Calculated properties

tetragonal Hf4RhCu in P4/mmm, No. 123 by PBEsol -> electronic DOS in a window of about ±0.4 eV centered on the Fermi energy 0.699 states/eV per atom